Simulation summary

ZrBe [C2/m] / PET-OMAD-S (machine-learned potential) / formation enthalpy 0.0 eV/atom